crystal, space group, theory, result
Ba2CeThN4 (barium cerium thorium nitride), No. 10, r2SCAN, first-neighbor distance r(Ce–N) 2.47 Å; first-neighbor distance r(Th–N) 2.50 Å; first-neighbor distance r(Ba–N) 2.90 Å
YMgSi2 (yttrium magnesium silicide), No. 62, r2SCAN, smallest silicon–silicon separation d_min 2.39 Å; first-neighbor distance r(Mg–Si) 2.59 Å; first-neighbor distance r(Y–Si) 3.00 Å
Y2VIr4Si3 (yttrium vanadium iridium silicide), No. 115, r2SCAN, first-neighbor distance r(Ir–Si) 2.38 Å; first-neighbor distance r(V–Ir) 2.46 Å; first-neighbor distance r(Y–Ir) 3.11 Å
Zr2TiNi2Pd2As4, No. 6, r2SCAN, first-neighbor distance r(Ni–As) 2.31 Å; first-neighbor distance r(Pd–As) 2.52 Å; first-neighbor distance r(Ti–As) 2.65 Å; first-neighbor distance r(Zr–As) 2.67 Å
Sc2Rh5InB2 (scandium rhodium indium boride), No. 127, r2SCAN, first-neighbor distance r(Rh–B) 2.18 Å; first-neighbor distance r(Sc–B) 2.70 Å; first-neighbor distance r(Rh–In) 2.71 Å
Pb2MnCl6, P42/mnm, r²SCAN+U+rVV10, first-neighbor distance r(Mn–Cl) 2.54 Å; first-neighbor distance r(Pb–Cl) 2.87 Å
SrTa2O3(PO4)2, No. 166, r2SCAN, first-neighbor distance r(P–O) 1.50 Å; first-neighbor distance r(Ta–O) 1.88 Å; first-neighbor distance r(Sr–O) 2.73 Å
Ac2MgNpS6, P21/c, r²SCAN+rVV10, first-neighbor distance r(Mg–S) 2.54 Å; first-neighbor distance r(Np–S) 2.65 Å; first-neighbor distance r(Ac–S) 2.98 Å
RbRhPuS3 (rubidium rhodium plutonium sulfide), No. 11, r²SCAN+rVV10, first-neighbor distance r(Rh–S) 2.30 Å; first-neighbor distance r(Pu–S) 2.69 Å; first-neighbor distance r(Rb–S) 3.33 Å
C6H6CrN4S2, No. 19, r²SCAN+rVV10, first-neighbor distance r(C–H) 1.09 Å; first-neighbor distance r(C–N) 1.15 Å; first-neighbor distance r(C–S) 1.62 Å; first-neighbor distance r(Cr–N) 1.98 Å
Rh-Sn compound Rh5Sn7, No. 107, r2SCAN, first-neighbor distance r(Rh–Sn) 2.58 Å
La2CuCoO6, P21/c, r²SCAN+U, first-neighbor distance r(Co–O) 1.94 Å; first-neighbor distance r(Cu–O) 1.97 Å; first-neighbor distance r(La–O) 2.41 Å
Ni-Rh-Pt compound NiRh2Pt6, No. 12, r2SCAN, first-neighbor distance r(Ni–Pt) 2.70 Å; smallest platinum–platinum separation d_min 2.72 Å; first-neighbor distance r(Rh–Pt) 2.72 Å
Ba2NiPdO5, Cmc21, r²SCAN+U, first-neighbor distance r(Ni–O) 1.87 Å; first-neighbor distance r(Pd–O) 2.00 Å; first-neighbor distance r(Ba–O) 2.64 Å
Na3LiZr3Se8 (sodium lithium zirconium selenide), No. 166, r2SCAN, first-neighbor distance r(Zr–Se) 2.68 Å; first-neighbor distance r(Li–Se) 2.77 Å; first-neighbor distance r(Na–Se) 2.94 Å
Fr5PuO6 (francium plutonium oxide), No. 12, r²SCAN+U, first-neighbor distance r(Pu–O) 2.01 Å; first-neighbor distance r(Fr–O) 2.95 Å
K3Yb(SO4)3, No. 9, r2SCAN, first-neighbor distance r(S–O) 1.46 Å; first-neighbor distance r(Yb–O) 2.16 Å; first-neighbor distance r(K–O) 2.71 Å
Y-Zr-Fe compound YZr3Fe8, No. 160, r2SCAN, smallest iron–iron separation d_min 2.51 Å; first-neighbor distance r(Zr–Fe) 2.93 Å; first-neighbor distance r(Y–Fe) 2.97 Å
Fe4OF7, No. 4, r²SCAN+U, first-neighbor distance r(Fe–O) 1.81 Å; first-neighbor distance r(Fe–F) 1.97 Å
Mg2TcN3, P-1, r2SCAN, first-neighbor distance r(Tc–N) 1.89 Å; first-neighbor distance r(Mg–N) 2.09 Å
Na4Tb3ScS8 (sodium terbium scandium sulfide), No. 166, r2SCAN, first-neighbor distance r(Sc–S) 2.65 Å; first-neighbor distance r(Tb–S) 2.74 Å; first-neighbor distance r(Na–S) 2.88 Å
Tl2Sc2SnSe6 (thallium scandium tin selenide), No. 12, r²SCAN+rVV10, first-neighbor distance r(Sn–Se) 2.70 Å; first-neighbor distance r(Sc–Se) 2.71 Å; first-neighbor distance r(Tl–Se) 3.24 Å
C13H9Cu2IN4, P21/m, r²SCAN+rVV10, first-neighbor distance r(C–H) 1.08 Å; first-neighbor distance r(C–N) 1.34 Å; smallest nitrogen–nitrogen separation d_min 1.36 Å; smallest carbon–carbon separation d_min 1.39 Å; first-neighbor distance r(Cu–N) 1.89 Å; first-neighbor distance r(Cu–I) 2.74 Å
Hf6CuAs2 (hafnium copper arsenide), No. 189, r2SCAN, first-neighbor distance r(Hf–Cu) 2.58 Å; first-neighbor distance r(Hf–As) 2.81 Å